DFT results

Calculations on CH on S's site in free-standing monolayer 1T-PtS2 with rev-vdW-DF2 (remark: a lower bound, as the guest's own compounds aren't counted; not checked against measurements) yield a neutral formation energy, Pt-rich, with C from graphite and H from H₂ gas of 2.37 eV and a neutral formation energy, S-rich, with C from graphite and H from H₂ gas of 2.87 eV.
With r2SCAN+rVV10, we obtain for substitutional Al on the Mo site next to S vacancy in freestanding 2H-MoS₂ monolayer (remark: not checked against measurements) a formation energy when neutral (from fcc Al, bcc Mo and α-S) of 4.70 eV.
Calculations on h-BN (monolayer, free-standing), defect: Mo_N with r2SCAN+rVV10 (remark: depends on the cell's size; a lower bound, as the guest's own compounds aren't counted; not checked against measurements) yield a ΔEf, neutral charge state, B-rich, Mo supplied by bcc Mo of 7.63 eV and a ΔEf, neutral charge state, N-rich, Mo supplied by bcc Mo of 10.32 eV.
Calculations on Si on W's site beside a vacancy of S in free-standing monolayer 2H-WS2 with r2SCAN+rVV10 (remark: a lower bound, as the guest's own compounds aren't counted; not checked against measurements) yield a formation energy of the neutral defect under W-rich conditions, with μ_Si referenced to diamond-structure Si of 4.27 eV and a formation energy of the neutral defect under S-rich conditions, with μ_Si referenced to diamond-structure Si of 2.99 eV.
Calculations on Fe replacing one Pd atom in isolated 1L pentagonal PdSe₂ with hybrid DFT (HSE06) (remark: a hybrid suits the metal reservoir poorly; not checked against measurements) yield a formation energy when neutral (from bcc Fe and fcc Pd) of 0.78 eV.
Calculations on Si on Sn's site in free-standing monolayer SnSe (puckered) with hybrid DFT (HSE06) (remark: a lower bound, as the guest's own compounds aren't counted; not checked against measurements) yield a formation energy of the neutral defect under Sn-rich conditions, with μ_Si referenced to diamond-structure Si of 1.01 eV and a formation energy of the neutral defect under Se-rich conditions, with μ_Si referenced to diamond-structure Si of 0.22 eV.
Calculations on Pt-for-S substitution in a freestanding 1T-phase SnS₂ monolayer with rev-vdW-DF2 (remark: not checked against measurements) yield a neutral formation energy from fcc Pt and α-S of 1.68 eV.
With r2SCAN+rVV10, we obtain for Fe on W's site beside O on Se's site in free-standing monolayer 2H-WSe₂ (remark: not checked against measurements) a formation energy when neutral (from bcc Fe, O2 gas, bcc W and solid Se) of 0.75 eV.
With rev-vdW-DF2, we obtain for an adatom of Cl on free-standing monolayer GeSe (puckered) (remark: a carrier spreads over the cell; its spin or shape changed in this method; not checked against measurements) a formation energy for charge state q = 0, with Cl₂ gas as the source of -1.12 eV.
With hybrid DFT (HSE06), we obtain for Sb substituting for Bi in free-standing monolayer BiOCl (remark: not checked against measurements) a neutral-defect formation energy with μ_Sb and μ_Bi from solid Sb and solid Bi of 0.25 eV.
Calculations on vanadium on Mo's site in free-standing monolayer MoSi2N4 with rev-vdW-DF2 (remark: not checked against measurements) yield a formation energy for q = 0, chemical potentials from bcc V and bcc Mo of -0.01 eV.
With r2SCAN+rVV10, we obtain for S substituting for Te in free-standing monolayer GaTe (remark: a lower bound, as the guest's own compounds aren't counted; not checked against measurements) an E_f(q = 0), Ga-rich, μ_S = μ(α-S) of -1.26 eV and an E_f(q = 0), Te-rich, μ_S = μ(α-S) of -0.55 eV.